Simulation summary

Zn3Ni2Zr (space group P6/mmm, #191) by PET-OMat-S (machine-learned potential) => volume 14.4 Å³ per atom
Pt3Na2Se4 (space group Fmmm, #69) by vdW-DF-cx => electronic density of states near the Fermi level (within about 0.2 eV) 0.188 states/eV per atom
CrTa2Ti (space group P4/mmm, #123) by DFT-r2SCAN => lowest zone-center optical phonon frequency (negative if imaginary) 68.95 cm⁻¹
PtCoSi4 (space group P4/mmm, #123), at 12 gigapascals by DFT-r2SCAN => lattice parameter a 3.728 angstrom, c-axis length 5.729 angstrom, ρ_calc 7.640 g/cm^3, average nearest-neighbor distance 2.296 angstrom, shortest Pt–neighbor distance in the first coordination shell 2.440 angstrom, first-shell Pt bond distance (max.) 2.440 angstrom
Li5AgSb2O8 (space group P-4) by DFT-r2SCAN (remark: doubtful) => orientationally averaged effective hole mass (harmonic average) 5.489 m0
InCuPtMg (space group F-43m, #216) by DFT-HSE06 => lowest zone-center optical phonon frequency (negative if imaginary) 85.62 cm⁻¹
Ga2PtRu (space group P4/mmm, #123) by DFT-r2SCAN => formation enthalpy -0.52 eV atom⁻¹
GaAl3P2As2 (space group Amm2, #38), under uniaxial strain of +1.6% in the [100] direction, other dimensions fixed by r2SCAN+D3(BJ) => lowest zone-center optical phonon frequency (negative if imaginary) 81.89 cm⁻¹, mean electronic dielectric constant ε_∞ 8.387, directionally averaged long-wavelength refractive index 2.896
Mg2NiPd (space group Fm-3m) by DFT (LDA) => electronic density of states near the Fermi level (within about 0.2 eV) 0.505 states/eV per atom, Fermi-surface average of v_F 5.892 10⁵ m/s
Mg3Zn2O5 (space group C2/m), -0.75% biaxial strain in the (010) plane by DFT-PBEsol => lowest zone-center optical phonon frequency (negative if imaginary) 136.8 cm⁻¹
ReHf (space group Pm-3m, #221) by DFT-r2SCAN => electron-phonon coupling parameter 0.324, average distance an electron travels between collisions at 300 K 13.24 nm
chromium diarsenide (space group C2/m, #12), +3% axial strain in the [001] direction by DFT-HSE06 => volume 14.9 Å³ per atom